When SnWO5 [Pm] is calculated with GGA-PBEsol, the calculated smallest direct gap is 0.876 eV.
When NaTa3O8 (sodium tantalum oxide) [Pmmn] is calculated with PW91, the calculated smallest direct gap is 3.200 eV.
We ran HSE on zinc-blende SiGe and found that its calculated smallest direct gap is 2.624 eV.
When AlB3N4 [Pmm2] is calculated with vdW-DF-C09, the calculated smallest direct gap is 2.756 eV.
We ran PBE0 on caesium bromide [P6_3/mmc] and found that its calculated smallest direct gap is 5.944 eV. When CsBr (Pm-3m) is measured, the band gap is 7.3 eV.
We ran GGA-PBEsol on Al4P3As [R3m] and found that its calculated smallest direct gap is 2.089 eV.
We ran HSE06@PBE on a sheet of BiSbS3 and found that its calculated smallest direct gap is 2.287 eV.
When diniobium pentoxide [P2/m] (-2% uniaxial strain along [010]) is calculated with HSE06@PBE, the calculated smallest direct gap is 4.557 eV. Measurements on unstrained Nb2O5 (orthorhombic, Pbam) find a band gap of 3.5 eV.
We ran HSE on Mn2ZrTiO6 (manganese zirconium titanium oxide) [R3] and found that its calculated smallest direct gap is 3.708 eV and its largest spin moment on one atom is 4.569 μB.
When TiSiO4 [Cmmm] is calculated with PBEsol0, the calculated smallest direct gap is 3.409 eV.
When Hf3ZrO8 (hafnium zirconium oxide) [Pmm2] is calculated with PBE0@PBE, the calculated smallest direct gap is 7.181 eV.
When Y2TaNbO8 [C222] is calculated with PBE0@PBE, the calculated smallest direct gap is 4.696 eV.
We ran HSE06@PBE on Rb2Mg2SbBi [P4mm] (-2% uniaxial strain along [001]) and found that its calculated smallest direct gap is 1.349 eV.
We ran GGA-PBEsol on Si2As2O [Cmc2_1] (-1.5% biaxial strain in the (100) plane) and found that its calculated smallest direct gap is 1.128 eV.
We ran PW91 on AlGa4P2As3 [R3m] and found that its calculated smallest direct gap is 0.738 eV.
We ran PBE0@PBE on RbLiTa2O6 (rubidium lithium tantalum oxide) [R32] and found that its calculated smallest direct gap is 4.818 eV.